## amorphous form of InGaZnO₄, O atom (bonded to 4 Zn; 2.98 Å from the defect) at an O vacancy holding two H (charge +2; as one H on metal and a hydroxyl; the missing O was bonded to 3 In and 1 Zn; nearest metals In at 2.0 Å, In at 2.3 Å, In at 2.4 Å, Zn at 2.4 Å and Zn at 3.0 Å)
r2SCAN results
remark: not checked against measurements; a learned potential made the glass; without the cell's charged background, about 0.2 eV higher per unit of positive charge; with the core hole its sign may differ
O 1s binding energy shift without final-state effects, relative to the O average in the defect-free film: 0.34 eV
initial-state ΔBE(O 1s) vs. the same atom without the defect: 0.34 eV